Task: estimate the scalar-relativistic r2SCAN result for the Ba + Ta system (two neutral atoms in free space) (lowest unrestricted SCF solution located).
Answer: total spin squared ⟨S²⟩ at an interatomic distance of 0.9 Å 0.76, total spin squared ⟨S²⟩ at an interatomic distance of 1 Å 0.76, total spin squared ⟨S²⟩ at an interatomic distance of 1.1 Å 0.76, total spin squared ⟨S²⟩ at an interatomic distance of 1.2 Å 3.76, total spin squared ⟨S²⟩ at an interatomic distance of 1.3 Å 3.76 and total spin squared ⟨S²⟩ at an interatomic distance of 1.4 Å 3.76

Task: estimate the transition-state theory on r2SCAN+rVV10 result for the reaction Hf-O + NH3 → Hf-NH2 + H-O of one molecule with one Hf-O bond in HfSiO4 in the amorphous state (for one representative 2.16 Å Hf–O bond, attacked Hf coordinated by 7 O, leaving O by 3 Hf, at 90° and 147° to the breaking bond) (remark: not checked against measurements; a learned potential made the glass; other bonds change too; may be several orders of magnitude too high; the search is unsure in glasses with a metal; includes the molecule's move from another atom, where it may react more easily; the attacked bond doesn't fully break; no tunnelling or back reaction).
Answer: log₁₀ k (k in s⁻¹, from the reactant complex, 25 °C) -21.5

Q: What does r²SCAN give for Er on Cu's site in Cu2O (Pn-3m)?
A: The N_unpaired (excluding 4f, q = +2) is 0.0, the N_unpaired (excluding 4f, q = +1) is 1 and the N_unpaired (excluding 4f, q = 0) is 0.0.

Task: estimate the r2SCAN+rVV10 with HSE06 band edges result for the point defect Si_N in hexagonal BN (under the most favourable growth conditions for the dopant, Δμ_Si = 0 eV and Δμ_N = -2.75 eV relative to the elemental phases) (remark: not converged with the cell's size; the defect may not keep this charge in a larger cell; an unsure finite-size correction; not checked against measurements).
Answer: formation energy E_f of the defect with charge +4 for a Fermi level at the top of the valence band 4.58 eV

Q: What does HSE06 on r2SCAN+rVV10 geometries give for monoclinic (P21/c) Hf0.5Zr0.5O2 with La on 6.25% of the cation sites and Ta on 6.25% of the cation sites (stress-free, one quasi-random Hf14Zr14La2Ta2O64 cell) (remark: not checked against measurements)?
A: The computed band gap (counting any defect levels) is 5.12 eV.

Q: What does HSE06 give for wurtzite AlN with 12.5% Ca and 12.5% Si on the cation sublattice (zero external stress, random alloy modelled by one Al36Ca6Si6N48 SQS) (remark: the same calculation in r2SCAN+rVV10 missed its lab check)?
A: The electromechanical coupling factor kt² is 6.7 %.

Task: estimate the transition-state theory on optB88-vdW//r2SCAN+rVV10 result for the reaction O-H* + GeCl4 → O-GeCl3* + HCl on dried amorphous SiO2, with strained, exposed Si and 1.4 free OH per nm² (1.45 nm² cell, gas at 10 Pa) (remark: not checked against measurements; one patch of a glass that a learned potential made; the slab has a lower form).
Answer: Arrhenius activation energy for product desorption into the gas phase at 250 °C 0.24 eV and lg(k_des/s⁻¹) for gaseous product desorption, T = 250 °C 12.1

Q: What does a collision-limit estimate on ωB97M-V//PBE0-D3(BJ) with Lindemann falloff give for the gas-phase reaction PtF6 → PtF5 + F (remark: not checked against measurements; spin-orbit coupling is treated only roughly)?
A: The lg(k_upper / s⁻¹) at 300 °C, 100 Pa of N2 is -0.1.

Q: What does r2SCAN with semicore states give for a Ga atom (bonded to 5 O at 1.83 to 2.05 Å) in Ga2O3 in the amorphous state (quenched structure 4, no defects) (remark: such values missed their lab check; a learned potential made the glass)?
A: The ⁷¹Ga quadrupole coupling C_Q (eQV_zz/h) is 10.8 MHz.

Q: What does r2SCAN+rVV10 give for zinc blende GaN with Zn on 25% of the cation sites and Nb on 12.5% of the cation sites (stress-free, one quasi-random Ga30Zn12Nb6N48 cell) (remark: not checked against measurements)?
A: The relative energy with respect to the wurtzite phase is 42.0 meV per formula unit.

Q: What does CCSD(T)//ωB97X-D3(BJ) give for the gas-phase dissociative electron attachment e⁻ + RuMeCl3 → RuCl3⁻ + CH3 (remark: not checked against measurements; some of this molecule's thresholds have a large triples correction; a ground state's spin is unsure)?
A: The thermodynamic threshold energy at 0 K is -1.76 eV.

Q: What does LAK on r2SCAN geometries give for an O atom (bonded to 2 Ga and 1 Zn; 3.91 Å from the defect) at interstitial H (charge +1; as a hydroxyl; nearest metals Zn at 2.3 Å, In at 2.5 Å, Zn at 2.6 Å, In at 2.6 Å and In at 2.8 Å) in amorphous In-Ga-Zn-O (In:Ga:Zn = 2:2:1) (remark: such values missed their lab check; a learned potential made the glass)?
A: The ¹⁷O QCC (C_Q) is 5.72 MHz.